DFT-HSE06 predicts that Ba2GdCu3O6 [P4/mmm] (temperature: 300) has a share of the heat-carrying phonons' scattering that is by four-phonon collisions at 300 K by the Boltzmann equation in HSE06 of 9.9 % and a free path beyond which half of the heat is carried at 300 K by the Boltzmann equation in HSE06 of 13.1 nm. DFT-HSE06 gives monoclinic sodium nickelate (temperature: 300) a share of the heat-carrying phonons' scattering that is by four-phonon collisions at 300 K by the Boltzmann equation in HSE06 of 9.5 % and a free path beyond which half of the heat is carried at 300 K by the Boltzmann equation in HSE06 of 18.1 nm. DFT-HSE06 predicts that orthorhombic BaAl4O7 [Pnma] (temperature: 300) has a share of the heat-carrying phonons' scattering that is by four-phonon collisions at 300 K by the Boltzmann equation in HSE06 of 10.4 % and a free path beyond which half of the heat is carried at 300 K by the Boltzmann equation in HSE06 of 2.5 nm. DFT-HSE06 gives monoclinic Li4MnGeO6 [C2] (temperature: 300) a share of the heat-carrying phonons' scattering that is by four-phonon collisions at 300 K by the Boltzmann equation in HSE06 of 15.3 % and a free path beyond which half of the heat is carried at 300 K by the Boltzmann equation in HSE06 of 28.0 nm. DFT-HSE06 gives orthorhombic Gd2ZrO5 [Cmcm] (temperature: 300) a share of the heat-carrying phonons' scattering that is by four-phonon collisions at 300 K by the Boltzmann equation in HSE06 of 4.7 % and a free path beyond which half of the heat is carried at 300 K by the Boltzmann equation in HSE06 of 67.9 nm. HSE06+D3 gives Pt2Te2Se [R-3m] a share of the heat-carrying phonons' scattering that is by four-phonon collisions at 300 K by the Boltzmann equation in HSE06 of 4.1 %, a free path beyond which half of the heat is carried at 300 K by the Boltzmann equation in HSE06 of 40.7 nm and a rise in the lattice thermal conductivity in HSE06 at 300 K with one isotope of each element of 2.42 %. DFT-HSE06 predicts that orthorhombic LiNiMnO4 [Imma] (temperature: 300) has a share of the heat-carrying phonons' scattering that is by four-phonon collisions at 300 K by the Boltzmann equation in HSE06 of 2.5 % and a free path beyond which half of the heat is carried at 300 K by the Boltzmann equation in HSE06 of 65.6 nm. DFT-HSE06 gives monoclinic CuMgP2O7 [P2_1/c] (temperature: 300) a share of the heat-carrying phonons' scattering that is by four-phonon collisions at 300 K by the Boltzmann equation in HSE06 of 20.1 % and a free path beyond which half of the heat is carried at 300 K by the Boltzmann equation in HSE06 of 29.9 nm. DFT-HSE06 predicts that monoclinic AlCrW2O8 [Cm] (temperature: 300) has a share of the heat-carrying phonons' scattering that is by four-phonon collisions at 300 K by the Boltzmann equation in HSE06 of 2.2 % and a free path beyond which half of the heat is carried at 300 K by the Boltzmann equation in HSE06 of 78.9 nm. DFT-HSE06 predicts that Ca2ZnAsN [Fmmm] (temperature: 300, grain: 50) has a share of the heat-carrying phonons' scattering that is by four-phonon collisions at 300 K by the Boltzmann equation in HSE06 of 19.8 %, a free path beyond which half of the heat is carried at 300 K by the Boltzmann equation in HSE06 of 3.9 nm and a share of the lattice thermal conductivity in HSE06 at 300 K that is left in grains of 50 nm of 81.4 %. DFT-HSE06 predicts that monoclinic TiV(PO4)2 [C2/m] (temperature: 300) has a share of the heat-carrying phonons' scattering that is by four-phonon collisions at 300 K by the Boltzmann equation in HSE06 of 3.4 % and a free path beyond which half of the heat is carried at 300 K by the Boltzmann equation in HSE06 of 41.0 nm. HSE06+D3 predicts that rhombohedral Sn5Te6 [R-3m] has a share of the heat-carrying phonons' scattering that is by four-phonon collisions at 300 K by the Boltzmann equation in HSE06 of 8.5 % and a free path beyond which half of the heat is carried at 300 K by the Boltzmann equation in HSE06 of 21.5 nm. DFT-HSE06 gives double perovskite YNMO (temperature: 300) a share of the heat-carrying phonons' scattering that is by four-phonon collisions at 300 K by the Boltzmann equation in HSE06 of 5.0 % and a free path beyond which half of the heat is carried at 300 K by the Boltzmann equation in HSE06 of 50.4 nm. DFT-HSE06 predicts that trigonal Tm6MnSn2S14 [P3] (temperature: 300) has a share of the heat-carrying phonons' scattering that is by four-phonon collisions at 300 K by the Boltzmann equation in HSE06 of 14.0 % and a free path beyond which half of the heat is carried at 300 K by the Boltzmann equation in HSE06 of 16.6 nm. DFT-HSE06 gives SrFeO4 [I41/a] (temperature: 300) a share of the heat-carrying phonons' scattering that is by four-phonon collisions at 300 K by the Boltzmann equation in HSE06 of 13.7 % and a free path beyond which half of the heat is carried at 300 K by the Boltzmann equation in HSE06 of 4.0 nm. DFT-HSE06 gives tetragonal AgIn3As2Te2 [P-4m2] (temperature: 300) a share of the heat-carrying phonons' scattering that is by four-phonon collisions at 300 K by the Boltzmann equation in HSE06 of 23.5 % and a free path beyond which half of the heat is carried at 300 K by the Boltzmann equation in HSE06 of 37.3 nm. DFT-HSE06 predicts that orthorhombic chromium antimonate (CrSbO4) [Cmmm] (temperature: 300) has a share of the heat-carrying phonons' scattering that is by four-phonon collisions at 300 K by the Boltzmann equation in HSE06 of 2.9 % and a free path beyond which half of the heat is carried at 300 K by the Boltzmann equation in HSE06 of 96.6 nm. DFT-HSE06 gives orthorhombic Ac2MnO5 [Pnma] (temperature: 300) a share of the heat-carrying phonons' scattering that is by four-phonon collisions at 300 K by the Boltzmann equation in HSE06 of 12.7 % and a free path beyond which half of the heat is carried at 300 K by the Boltzmann equation in HSE06 of 3.8 nm. DFT-HSE06 gives rutile FeF2 [P42/mnm] (temperature: 300) a share of the heat-carrying phonons' scattering that is by four-phonon collisions at 300 K by the Boltzmann equation in HSE06 of 11.5 % and a free path beyond which half of the heat is carried at 300 K by the Boltzmann equation in HSE06 of 14.1 nm. DFT-HSE06 predicts that monoclinic AlMoO3 [C2/c] (temperature: 300) has a share of the heat-carrying phonons' scattering that is by four-phonon collisions at 300 K by the Boltzmann equation in HSE06 of 2.4 % and a free path beyond which half of the heat is carried at 300 K by the Boltzmann equation in HSE06 of 93.5 nm. HSE06+D3 gives BaSn2P2 [R-3m] (temperature: 300) a share of the heat-carrying phonons' scattering that is by four-phonon collisions at 300 K by the Boltzmann equation in HSE06 of 18.5 % and a free path beyond which half of the heat is carried at 300 K by the Boltzmann equation in HSE06 of 38.1 nm. DFT-HSE06 gives tetragonal MgMnTe2 [P-4m2] (temperature: 300) a share of the heat-carrying phonons' scattering that is by four-phonon collisions at 300 K by the Boltzmann equation in HSE06 of 25.1 % and a free path beyond which half of the heat is carried at 300 K by the Boltzmann equation in HSE06 of 261.6 nm. DFT-HSE06 predicts that MgVO3 [Cmcm] (temperature: 300) has a share of the heat-carrying phonons' scattering that is by four-phonon collisions at 300 K by the Boltzmann equation in HSE06 of 21.0 % and a free path beyond which half of the heat is carried at 300 K by the Boltzmann equation in HSE06 of 76.6 nm. DFT-HSE06 gives triclinic Gd3CuO6 [P-1] (temperature: 300) a share of the heat-carrying phonons' scattering that is by four-phonon collisions at 300 K by the Boltzmann equation in HSE06 of 14.0 % and a free path beyond which half of the heat is carried at 300 K by the Boltzmann equation in HSE06 of 19.7 nm.